Compound; Space group; Case; Functional; Distance from F to Zr (the nearest Zr) [Å]; Stretching force constant between F and Zr (the nearest Zr) [eV/Å²]; Distance from F to Zr (the 2nd nearest Zr) [Å]; Stretching force constant between F and Zr (the 2nd nearest Zr) [eV/Å²]; Distance from F to Zr (the 3rd nearest Zr) [Å]; Stretching force constant between F and Zr (the 3rd nearest Zr) [eV/Å²]
monoclinic ZrO2; P21/c; F on O's site, threefold O site, charge +1; r2SCAN meta-GGA; 2.17; 4.0; 2.20; 2.7; 2.30; 1.2